| compound | symmetry | case | method | remark | result |
|---|---|---|---|---|---|
| clean m-HfO$_2$(001) | - | surface Hf atom (bonded to 4 O, and to N of the adsorbate; 0.8 Å below the adsorbate-free surface's top heavy atom) beside intact adsorbed HfCp(NMe2)3, coverage 0.95 per nm² | r²SCAN ΔSCF on r²SCAN+rVV10 geometries | its lab check passed, but had no case like this; the surface is metastable, as it has a lower form; partly dissociated, with a bond stretched by over 18%; a bond of the surface opens; less sure for a transition metal in a compound | initial-state part of BE(Hf 4f7/2) − BE(substrate Hf 4f7/2) -0.18 eV |
| indium gallium oxide (amorphous, 1 In per 1 Ga) | - | O atom (bonded to 2 In and 1 Ga; 3.01 Å from the defect) at an O vacancy holding one H (charge +1; as H on metal; the missing O was bonded to 3 Ga; nearest metals Ga at 1.7 Å, Ga at 2.0 Å, Ga at 2.3 Å, Ga at 3.3 Å and In at 3.5 Å) | LAK on r²SCAN geometries | such values missed their lab check; a learned potential made the glass | ¹⁷O C_Q 4.05 MHz |
| amorphous Ga-Zn oxide (Ga:Zn = 5:1) | - | Ga atom (bonded to 4 O; to 5 O without the defect; 3.45 Å from the defect) at interstitial H (charge +1; as a hydroxyl; nearest metals Ga at 2.3 Å, Zn at 2.4 Å, Zn at 2.8 Å, Ga at 3.0 Å and Ga at 3.3 Å) | r2SCAN meta-GGA | not checked against measurements; a learned potential made the glass; without the cell's charged background, about 0.2 eV higher per unit of positive charge; with the core hole its sign may differ | Ga 1s binding energy shift without final-state effects, relative to the Ga average in the defect-free film -0.14 eV; initial-state Ga 1s core-level shift (CLS) from the same atom's binding energy in the pristine structure 0.28 eV |
| 3C-SiC | F$\bar{4}$3m, No. 216 | titanium-on-carbon substitution, charge +1, 1 unpaired electron, Ti relaxed off the site, like an interstitial beside a vacancy, no free-carrier scattering, 1e20 defects/cm³ | HSE06 (partly with r²SCAN force constants) + T-matrix and Boltzmann transport | the same calculation in r2SCAN missed its lab check on dopants that give free carriers; leaves out scattering by the defect's spin or reorientation; from a small supercell, whose images affect the defect strongly | average phonon-defect scattering rate at 2 THz due to the mass difference only 0.12 ns⁻¹; average phonon-defect scattering rate at 3 THz due to the mass difference only 0.69 ns⁻¹; average phonon-defect scattering rate at 4 THz due to the mass difference only 2.8 ns⁻¹; average phonon-defect scattering rate at 6 THz due to the mass difference only 31 ns⁻¹; average phonon-defect scattering rate at 8 THz due to the mass difference only 99 ns⁻¹; average phonon-defect scattering rate at 12 THz due to the mass difference only 37 ns⁻¹ |
| pristine p(2×2)-reconstructed Ge(100) with buckled dimers | - | C atom (in C5H5; bonded to H and 2 C, and to Ge of the surface) of the adsorbed product of the step MgCp2 → Mg(C5H5)* + C5H5*, coverage 0.78 per nm² | r²SCAN ΔSCF on r²SCAN+rVV10 geometries | its lab check passed, but had no case like this; the product may have lower forms | C 1s BE (vs. E$_{vac}$ of the adsorbate-free surface, one-point calibration to experiment) 289.39 eV |
| Si(100)-(2×1), with one H on each dimer atom | - | etch step (*Si)2(*SiH)SiI + I2(g) → (*Si)(*SiH)SiI2 + *SiI (I2 breaking the Si-Si back bond), 1.18 nm² cell | HSE06-D3(BJ)//r²SCAN+rVV10 | not checked against measurements | reactant adsorption energy (negative if bound) -0.59 eV; product energy minus the sum of the isolated reactant energies 0.25 eV |
| diamond (C) | - | nitrogen-vacancy (NV) center, charge -2, nearly C3v symmetry, atom: the defect's N, with 3 C as neighbours | RPBE at r²SCAN's lattice | - | largest wavenumber from the one-atom partial Hessian (rest of the lattice frozen) 934 cm-1 |
| α-cristobalite SiO$_2$(101) slab with 4.9 single Si–OH groups per square nanometer of surface | - | reaction Si-O-H* + Ti(OMe)4 → Si-O-Ti(OMe)3* + MeOH (next cycle's ligand exchange; following O-H* + SiCl4 → O-SiCl3* + HCl and then O-SiCl3* + H2O → O-SiCl2(OH)* + HCl and then O-SiCl2(OH)* + H2O → O-SiCl(OH)2* + HCl and then O-SiCl(OH)2* + H2O → O-Si(OH)3* + HCl; the grafted Si is bonded to one O of the surface), 1.63 nm² cell | r²SCAN+rVV10 | - | highest occupied orbital energy E$_{HOMO}$ of the unreacted slab (vacuum level at zero) -7.95 eV; pre-reaction slab LUMO (vs. vacuum) -1.39 eV; out-of-plane dipole moment change per cell from the starting surface to the transition state (outward positive) -0.07 e Å |
| tetragonal SrTiO$_3$(001) (TiO$_2$ termination), clean at the outset, carrying 5.0 adsorbed HF per nm² | - | reaction HF(g) → HF(surface, split or whole), 1.21 nm² cell | RPBE//r²SCAN+rVV10 | not checked against measurements; a rebuilt layer, which a real surface needn't reach | ΔE$_r$ averaged over coverage from 0 to this value -1.44 eV; mean reaction energy between 2.5 nm⁻² and this coverage -1.36 eV |
| indium gallium oxide (amorphous, 2 In per 1 Ga) | - | H atom (of a hydroxyl; nearest O at 1.006 and 1.50 Å; its O has In at 2.15 Å (which has 5 O), In at 2.18 Å (7 O), In at 2.32 Å (5 O)) at interstitial H (charge -1; as a hydroxyl; nearest metals Ga at 2.4 Å, In at 2.5 Å, In at 2.7 Å, In at 2.7 Å and In at 2.8 Å) | HSE06 on r²SCAN geometries | such values missed their lab check, which had only other elements; a learned potential made the glass; metals trap two of the electrons, and in HSE06 such forms are almost never as stable as charge +1 | nuclear quadrupole coupling constant C_Q of ²H 0.168 MHz; EFG asymmetry parameter η 0.03 |
| clean Al(111) | - | F atom (in F4W; bonded to W, and to Al of the surface; one of 3 alike) of the adsorbed product of the step WF5* → WF4* + F* (earlier: WF6 dissociates at its bond to F), coverage 0.91 per nm² | RPBE ΔSCF on r²SCAN+rVV10 geometries | its lab check passed, but had no case like this; not fully relaxed in its magnetic state; may be in another magnetic state; the product may have lower forms | F 1s core-level binding energy relative to E$_F$ (calibrated against one experimental peak) 685.47 eV |
| reaction SiHCl$_3$* → SiHCl$_2$* + Cl* on Ni-terminated δ-Ni$_2$Si(100) (axes b < a < c) precovered with 13.4 Si per nm² | - | 1.05 nm² cell | harmonic transition-state theory on optB88-vdW//rev-vdW-DF2 | the same calculation in rev-vdW-DF2 missed its lab check on clean surfaces' barriers | base-10 logarithm of the forward reaction rate constant in s⁻¹ at 200 °C 6.5; base-10 logarithm of the forward reaction rate constant in s⁻¹ at 300 °C 7.5; base-10 logarithm of the forward reaction rate constant in s⁻¹ at 400 °C 8.2; log10 of the reactive sticking probability at 300 °C -3.7 |
| gas-phase silylation Ni(tmeda)Cl2 + SiH2Cl2 → Ni(SiHCl2)(tmeda)Cl + HCl | - | tmeda: tetramethylethylenediamine | PW6B95-D3(BJ)//ωB97X-D3(BJ) (ωB97X-V for some structures) | not checked against measurements | 298 K activation enthalpy for the triplet channel measured from the separated-reactant asymptote 118.0 kJ mol⁻¹ |
| gas-phase ligand-exchange reaction SiHCl$_2$CH$_2$CH$_3$ + Zn(C$_2$H$_5$)$_2$ → SiHCl(CH$_2$CH$_3$)$_2$ + Zn(C$_2$H$_5$)Cl | - | - | r²SCAN-D4//ωB97X-D3(BJ) | not checked against measurements | Δ$_r$H(298 K) -73.2 kJ mol⁻¹ |
| baddeleyite (ZrO$_2$) | - | defect pair of a niobium-on-zirconium substitution and a germanium-on-zirconium substitution, in its lowest form at each charge | HSE06 hybrid DFT | not checked against measurements | ΔE$_f$ (q = +1, E$_F$ = E$_{VBM}$) at a hydrostatic volume change ΔV/V$_0$ = -1.5% -152 meV; ΔE$_f$ (q = +1, E$_F$ = E$_{VBM}$) at a hydrostatic volume change ΔV/V$_0$ = +1.5% 127 meV; formation energy at -2% (001) biaxial strain relative to the unstrained crystal, charge state +1, Fermi level at the valence band maximum -730 meV; formation energy at +2% (001) biaxial strain relative to the unstrained crystal, charge state +1, Fermi level at the valence band maximum 482 meV; change in defect formation energy at -1% strain under uniaxial stress along [100], charge state +1, Fermi level at the VBM -100 meV; change in defect formation energy at +1% strain under uniaxial stress along [100], charge state +1, Fermi level at the VBM 102 meV |
| scandium-doped HfO$_2$ in the polar Pca2_1 phase, Sc on 6.25% of cation sites with compensating V_O on 1.56% of O sites | - | clamped to the polar phase's (001) plane at 0% biaxial strain, in its own lowest orientation, one quasi-random Hf30Sc2O63 cell | r²SCAN+rVV10 | - | ECN of Sc 6.2; mean bond length at Sc sites 2.136 angstrom; ECN of Hf 6.7; mean bond length at Hf sites 2.128 angstrom; ECN of O 3.4; mean bond length at O sites 2.128 angstrom |